Relaxed structures from a DFT study of N on O's site near the interface of amorphous Al2O3 on amorphous InGaZn4O7

They can include metastable forms and reference structures, such as a clean host or a free molecule. Learned potentials proposed many of the starting structures, and made any amorphous part.

A periodic cell (Al52Ga11In11NO154Zn44, charge +4, net moment 1 μB), relaxed in HSE06:
273
Lattice="11 0 0 0 11 0 0 0 25.5228" pbc="T T T"
Zn 3.554 4.301 0.019
Zn 0.578 1.313 0.136
O 5.476 3.75 0.128
Zn 2.382 6.863 0.2
O 8.611 7.757 0.236
Al 10.722 4.54 0.289
Zn 10.576 7.847 0.425
Zn 5.115 8.647 0.39
Ga 6.669 0.489 0.489
O 7.054 9.727 0.587
In 7.632 5.847 0.665
O 3.206 8.766 0.751
Zn 8.623 2.324 1.356
O 3.007 5.564 1.391
O 6.028 7.211 1.44
O 3.925 1.826 1.663
O 10.424 1.542 1.768
O 7.747 3.995 2.014
O 6.874 1.355 2.097
O 10.854 4.428 2.072
O 0.798 7.574 2.129
In 5.716 3.177 2.199
In 7.702 8.455 2.153
Zn 4.451 6.531 2.33
Zn 1.322 5.684 2.459
Zn 2.309 8.835 2.539
O 8.645 6.591 2.624
Zn 10.569 10.875 2.682
Ga 3.016 0.915 2.982
O 9.463 9.338 3.028
O 1.612 10.649 2.951
Zn 0.299 2.772 3.121
O 4.873 4.875 3.241
Zn 10.395 7.629 3.494
In 8.852 4.79 3.632
O 3.749 7.891 3.613
O 6.885 9.568 3.711
Zn 6.262 0.643 3.822
O 2.137 2.373 3.793
O 4.338 10.975 3.873
O 5.479 2.539 4.301
O 1.873 5.386 4.372
In 3.432 3.836 4.475
Zn 5.166 8.997 4.461
O 10.124 3.385 4.643
O 10.186 0.186 4.746
Ga 8.574 10.008 4.657
Zn 5.71 5.736 4.771
O 0.922 8.397 4.886
Zn 0.964 10.374 4.879
Zn 2.537 7.171 4.971
O 9.866 6.348 5.074
O 7.497 5.002 5.293
O 7.581 0.447 5.386
O 6.285 7.376 5.572
Zn 4.117 0.512 5.714
In 0.294 4.817 5.679
Zn 9.328 1.55 5.913
Ga 8.064 6.851 5.921
O 8.854 8.675 5.936
O 4.55 4.651 5.994
O 2.259 0.112 6.144
In 6.359 3.218 6.13
O 4.791 9.677 6.372
In 10.725 7.936 6.538
O 1.603 3.507 6.645
O 3.161 7.456 6.806
O 5.239 1.476 6.916
Zn 1.42 1.593 6.943
Zn 6.476 10.865 6.901
Zn 2.693 9.368 6.953
Zn 5.151 7.935 7.145
O 8.179 2.588 7.152
O 0.393 6.096 7.424
O 10.64 1.288 7.6
Zn 4.442 5.218 7.835
O 8.527 6.854 7.779
O 0.886 9.105 7.778
O 5.783 3.826 8.22
Zn 2.052 6.876 8.29
Zn 4.456 2.274 8.485
Ga 1.728 3.807 8.454
O 6.971 10.116 8.546
Zn 9.722 2.729 8.557
O 5.467 6.702 8.581
Zn 0.092 10.664 8.587
O 2.544 2.145 8.818
Zn 7.155 2.619 8.855
Zn 7.093 5.743 8.949
Zn 9.983 5.705 8.879
O 2.895 5.06 9.042
In 8.245 8.596 8.979
O 0.136 3.918 9.362
O 8.436 4.476 9.391
O 9.521 10.094 9.715
O 4.53 9.236 9.925
O 5.679 1.649 9.953
O 2.369 7.475 10.051
Zn 5.766 10.65 10.072
O 8.613 2.097 10.187
O 10.329 7.088 10.212
O 1.221 10.863 10.226
O 7.393 7.329 10.412
Zn 5.442 7.636 10.367
Ga 8.521 0.347 10.72
In 2.727 9.469 10.787
In 2.168 1.617 10.863
Zn 3.065 5.05 11.031
Ga 0.917 7.129 11.095
Ga 8.264 3.776 11.187
Zn 0.109 4.227 11.333
Zn 10.711 9.836 11.338
Ga 5.319 2.688 11.418
O 3.555 3.187 11.418
O 6.468 4.127 11.517
O 7.089 10.577 11.496
O 3.574 0.273 11.69
Zn 8.87 7.074 11.668
O 9.427 5.025 11.896
O 1.334 5.552 12.046
O 1.174 8.708 12.017
O 0.662 2.501 12.091
O 9.67 0.28 12.217
O 5.061 6.79 12.221
N 3.853 6.272 12.403
O 9.459 8.678 12.612
O 8.471 2.731 12.938
Zn 6.475 5.551 12.941
Ga 10.111 1.854 12.959
Zn 8.012 9.848 13.039
O 5.54 1.846 13.189
Al 4.207 0.566 13.271
O 3.187 6.769 13.448
O 7.977 6.459 13.734
Zn 0.105 8.726 13.717
Zn 9.667 5.556 13.817
Al 1.592 5.607 13.957
Zn 1.574 2.651 14.068
Ga 7.162 2.582 14.201
O 3.015 1.327 14.324
Zn 4.367 3.135 14.251
O 2.829 4.245 14.258
O 0.129 4.359 14.308
O 0.218 6.897 14.251
O 4.278 10.201 14.333
O 6.234 4.203 14.416
O 1.086 10.184 14.444
O 5.916 8.13 14.516
O 10.799 1.77 14.626
O 7.256 10.409 14.708
Al 7.443 7.447 15.146
Zn 4.13 7.533 15.086
Al 5.703 9.74 15.349
Al 2.678 10.529 15.259
Al 0.181 0.301 15.442
O 7.748 1.832 15.79
O 1.801 5.899 15.856
O 8.899 8.053 15.935
Al 10.891 3.87 16.017
Al 0.274 6.758 16.04
Al 8.046 0.121 16.082
O 4.689 3.275 16.223
Al 2.933 4.466 16.159
Al 5.997 4.789 16.151
O 4.353 5.799 16.172
O 3.03 8.973 16.175
O 9.76 10.614 16.157
O 1.573 3.238 16.268
O 6.896 6.36 16.413
O 1.546 0.505 16.505
O 10.116 5.506 16.532
O 5.39 0.18 16.611
O 7.503 4.143 16.948
O 6.181 8.853 16.867
O 0.413 8.266 16.967
Al 9.795 9.036 17.013
O 9.97 2.913 17.12
Al 4.995 1.803 17.212
Al 1.813 1.973 17.476
Al 8.108 2.569 17.507
Al 8.598 5.409 17.54
Al 2.05 8.737 17.645
O 7.742 10.873 17.804
Al 3.751 6.156 17.856
O 3.432 1.535 17.999
O 3.104 4.557 18.005
Al 6.537 7.459 17.98
Al 6.095 10.191 18.097
O 6.324 2.345 18.257
O 2.617 7.294 18.478
O 5.258 6.386 18.638
O 7.93 6.603 18.68
O 9.587 9.385 18.722
O 2.207 10.094 18.745
O 1.174 2.769 18.903
O 8.963 1.815 18.952
Al 10.319 3.034 19.037
O 9.242 4.506 19.031
O 6.079 8.763 19.226
Al 8.997 0.073 19.267
Al 3.398 0.306 19.289
O 5.152 0.103 19.388
Al 2.592 4.05 19.651
Al 5.895 3.027 19.8
O 1.223 5.285 19.956
O 0.826 8.377 20.099
Al 10.09 8.399 20.084
O 4.081 3.033 20.163
O 6.62 4.595 20.156
Al 8.341 5.541 20.188
O 10.727 0.235 20.267
Al 5.364 5.804 20.308
Al 2.082 6.976 20.271
Al 1.209 10.12 20.413
O 9.572 6.841 20.543
O 3.655 5.527 20.605
O 7.824 10.793 20.577
Al 5.113 8.555 20.668
O 2.511 0.327 20.798
O 10.58 3.057 20.88
O 3.369 8.268 20.943
Al 6.18 0.272 20.96
O 6.034 2.006 21.217
O 5.938 7.101 21.319
Al 0.558 4.453 21.358
Al 10.781 1.456 21.631
O 9.532 9.104 21.621
O 5.336 9.918 21.709
Al 4.407 2.553 21.894
O 2.175 3.793 21.919
O 8.376 5.529 22.047
O 1.854 6.592 22.078
Al 9.067 7.263 22.221
Al 8.496 10.46 22.23
O 0.988 10.013 22.358
O 9.284 1.129 22.506
Al 3.299 5.306 22.486
Al 2.389 0.27 22.583
Al 2.996 8.035 22.719
O 4.019 1.085 22.774
O 4.755 4.059 22.8
O 1.122 1.599 22.858
O 10.797 4.809 22.928
O 6.893 0.265 22.985
O 7.691 7.865 23.101
O 4.223 6.794 23.17
Al 6.012 7.186 23.185
Al 8.974 4.557 23.345
O 10.466 7.466 23.305
O 7.579 3.357 23.404
Al 10.679 9.265 23.4
Al 5.101 10.496 23.417
Al 7.931 1.635 23.524
O 3.293 9.793 23.477
Al 0.833 6.322 23.62
Al 1.65 3.233 23.683
O 9.036 9.924 23.886
Al 6.065 4.172 24.023
O 2.296 5.044 24.033
O 5.793 8.833 24.124
O 1.942 7.836 24.163
O 6.526 5.832 24.299
Al 7.776 8.878 24.587
O 3.013 2.685 24.68
O 0.401 3.126 25.019
Al 2.145 9.529 24.985
O 5.068 0.359 25.09
O 9.105 4.734 25.114
O 0.338 9.496 25.106
O 8.032 1.453 25.249
O 0.416 6.103 25.41
O 2.196 0.284 25.451
Al 3.635 1.318 25.509

A periodic cell (Al52Ga11In11O155Zn44), relaxed in r2SCAN:
273
Lattice="11 0 0 0 11 0 0 0 25.5228" pbc="T T T"
Zn 3.509 4.344 0.041
O 5.431 3.745 0.127
Zn 0.559 1.326 0.18
O 8.592 7.756 0.217
Al 10.669 4.546 0.326
Zn 2.227 6.951 0.372
Zn 5.089 8.63 0.417
Ga 6.642 0.472 0.514
Zn 10.519 7.846 0.539
O 7.035 9.711 0.592
In 7.582 5.818 0.699
O 3.191 8.829 0.783
Zn 8.615 2.264 1.419
O 2.969 5.575 1.409
O 5.989 7.208 1.452
O 3.916 1.795 1.644
O 10.422 1.495 1.786
O 7.733 3.944 2.002
O 6.871 1.325 2.113
O 10.835 4.409 2.107
O 0.856 7.55 2.126
In 5.687 3.15 2.226
In 7.726 8.432 2.179
Zn 4.434 6.501 2.377
Zn 1.331 5.624 2.569
O 8.614 6.533 2.55
Zn 2.353 8.84 2.621
Zn 10.66 10.848 2.769
Ga 3.055 0.906 3.016
O 9.532 9.289 3.028
O 1.661 10.63 2.999
Zn 0.314 2.71 3.16
O 4.83 4.827 3.245
In 8.918 4.745 3.601
Zn 10.51 7.647 3.593
O 3.776 7.888 3.634
O 6.957 9.611 3.703
O 2.142 2.345 3.793
Zn 6.327 0.642 3.878
O 4.383 10.949 3.868
O 5.514 2.495 4.314
O 1.906 5.407 4.434
Zn 5.224 9.011 4.405
In 3.403 3.793 4.624
O 10.15 3.288 4.67
Zn 5.785 5.678 4.699
Ga 8.665 9.993 4.688
O 10.311 0.13 4.786
O 0.942 8.39 4.91
O 9.903 6.308 5
Zn 1.114 10.357 5.035
Zn 2.574 7.21 5.061
O 7.555 4.93 5.255
O 7.702 0.468 5.378
O 6.408 7.342 5.395
Zn 4.213 0.476 5.741
In 0.31 4.767 5.734
Zn 9.464 1.569 5.911
Ga 8.165 6.798 5.878
O 4.658 4.659 6.001
O 8.923 8.664 5.986
In 6.476 3.201 6.125
O 2.412 0.03 6.309
O 5.044 9.694 6.305
O 1.753 3.461 6.615
In 10.834 8.005 6.67
O 3.249 7.537 6.835
O 5.35 1.476 6.923
Zn 5.26 7.881 6.935
Zn 6.625 10.865 6.908
Zn 1.542 1.521 7.107
O 8.271 2.542 7.172
O 0.484 6.093 7.438
Zn 3.03 9.469 7.467
O 10.713 1.224 7.632
O 8.572 6.721 7.727
Zn 4.49 5.203 7.823
O 1.041 9.098 7.961
O 5.908 3.867 8.242
Zn 2.153 6.881 8.301
Zn 4.531 2.332 8.439
Ga 1.821 3.837 8.442
O 5.528 6.725 8.42
Zn 9.798 2.667 8.593
O 7.066 10.134 8.586
Zn 0.072 10.622 8.747
O 2.651 2.182 8.828
Zn 10.029 5.618 8.83
Zn 7.228 2.55 8.856
Zn 7.112 5.654 8.925
In 8.332 8.527 8.907
O 2.995 5.076 9.061
O 4.229 9.46 9.281
O 0.227 3.886 9.362
O 8.515 4.39 9.387
O 5.688 1.639 9.908
O 9.541 9.97 9.86
Zn 5.651 10.645 9.916
Zn 5.374 7.836 9.997
O 2.456 7.417 10.106
O 8.639 1.974 10.209
O 10.354 7.018 10.162
O 1.278 10.994 10.215
O 7.335 7.25 10.264
In 2.64 9.493 10.66
Ga 8.428 0.207 10.771
In 2.247 1.669 10.887
Zn 3.277 5.217 11.087
Ga 0.931 7.079 11.065
Ga 8.358 3.684 11.178
Zn 0.238 4.231 11.335
Ga 5.366 2.639 11.403
O 6.867 10.524 11.45
O 3.63 3.24 11.522
O 6.56 4.025 11.476
Zn 8.804 6.925 11.527
O 3.647 0.195 11.663
O 9.507 4.991 11.847
O 4.74 7.646 11.821
Zn 10.355 9.53 11.763
O 4.809 6.151 11.944
O 1.064 8.713 11.935
O 0.691 2.495 12.108
O 1.485 5.559 12.051
O 9.544 0.202 12.281
O 8.991 8.47 12.601
Zn 6.43 5.455 12.838
Ga 10.126 1.776 12.899
O 8.516 2.732 12.951
Zn 7.472 9.513 13.009
O 5.575 1.786 13.176
Al 4.25 0.505 13.257
Zn 9.681 5.484 13.77
O 7.917 6.187 13.8
Zn 4.391 7.716 13.831
Zn 1.327 8.445 13.861
Al 1.61 5.663 14.012
O 2.688 7.107 13.956
Zn 1.532 2.669 14.131
Ga 7.167 2.551 14.168
Zn 4.334 3.141 14.164
O 0.145 4.348 14.326
O 2.823 4.291 14.288
O 0.13 6.913 14.26
O 6.166 8.232 14.299
O 4.268 10.076 14.269
O 3.109 1.312 14.372
O 6.165 4.137 14.388
O 1.259 10.21 14.429
O 10.834 1.668 14.542
O 7.139 10.525 14.695
Al 7.532 7.351 15.073
Al 0.182 0.221 15.366
Al 5.657 9.74 15.363
Al 2.746 10.661 15.374
O 7.803 1.873 15.793
Al 8.031 0.146 16.034
Al 0.127 6.845 16.029
O 8.857 8.057 15.974
Al 0.081 4.172 16.132
Al 5.902 4.803 16.096
O 1.479 5.657 16.094
O 9.733 10.622 16.119
O 4.625 3.243 16.207
Al 2.972 4.408 16.186
O 4.299 5.733 16.168
O 1.634 3.169 16.256
O 6.839 6.391 16.39
O 3.09 9.299 16.422
O 1.432 0.518 16.545
O 9.952 5.64 16.547
O 5.311 0.21 16.597
O 6.064 8.846 16.833
O 7.401 4.17 16.942
O 0.396 8.345 16.948
Al 9.763 9.079 16.993
O 10.057 3.102 17.112
Al 4.936 1.821 17.216
Al 8.145 2.649 17.436
Al 1.736 1.959 17.497
Al 8.465 5.467 17.511
Al 2.014 8.846 17.679
Al 3.669 6.23 17.758
O 7.687 10.837 17.761
Al 6.449 7.482 17.935
O 3.369 1.534 18.019
O 3.097 4.594 18.052
Al 6.012 10.205 18.052
O 6.286 2.334 18.264
O 2.542 7.347 18.479
O 5.146 6.473 18.633
O 7.817 6.63 18.7
O 9.567 9.409 18.712
O 8.995 1.808 18.825
O 1.15 2.802 18.933
O 2.069 10.16 18.85
Al 10.294 3.098 18.995
O 9.12 4.508 19.021
Al 8.943 0.085 19.216
O 6.061 8.804 19.213
Al 3.319 0.337 19.333
O 5.079 0.104 19.391
Al 2.552 4.078 19.658
Al 5.83 3.038 19.785
O 1.161 5.32 19.959
O 6.532 4.616 20.15
Al 10.038 8.397 20.066
O 4.019 3.022 20.182
Al 8.258 5.559 20.18
O 0.768 8.395 20.173
O 10.67 0.26 20.312
Al 5.287 5.841 20.271
Al 2.033 7.006 20.268
O 9.537 6.826 20.522
Al 1.141 10.151 20.478
O 3.601 5.531 20.633
Al 5.081 8.575 20.646
O 7.794 10.862 20.557
O 2.472 0.35 20.879
Al 6.135 0.283 20.926
O 10.504 3.097 20.864
O 3.339 8.281 20.951
O 5.99 2.014 21.213
O 5.9 7.117 21.303
Al 0.495 4.483 21.358
Al 10.727 1.506 21.635
O 9.425 9.096 21.577
O 5.317 9.929 21.706
Al 4.369 2.551 21.906
O 2.108 3.816 21.919
O 8.318 5.546 22.044
O 1.817 6.621 22.094
Al 9.033 7.286 22.205
Al 8.469 10.486 22.214
O 0.923 10.037 22.431
O 9.24 1.161 22.518
Al 3.252 5.311 22.495
Al 2.334 0.296 22.662
Al 2.968 8.031 22.739
O 3.985 1.101 22.824
O 4.704 4.059 22.808
O 1.063 1.641 22.869
O 10.742 4.83 22.932
O 6.868 0.266 22.995
O 7.656 7.867 23.105
O 4.195 6.788 23.168
Al 5.978 7.186 23.181
Al 8.919 4.576 23.35
O 10.44 7.489 23.29
O 7.526 3.361 23.401
Al 5.081 10.49 23.422
Al 10.653 9.271 23.486
O 3.271 9.779 23.474
Al 7.89 1.643 23.55
Al 1.598 3.263 23.701
Al 0.806 6.34 23.653
O 9.01 9.933 23.879
Al 6.013 4.175 24.031
O 2.236 5.053 24.035
O 5.753 8.829 24.13
O 1.929 7.828 24.212
O 6.492 5.832 24.289
Al 7.748 8.878 24.593
O 2.976 2.724 24.692
O 0.359 3.139 25.045
Al 2.127 9.528 25.005
O 5.049 0.356 25.087
O 9.065 4.736 25.113
O 0.313 9.478 25.179
O 2.164 0.315 25.322
O 8.01 1.444 25.267
O 0.346 6.114 25.426
Al 3.619 1.339 25.485
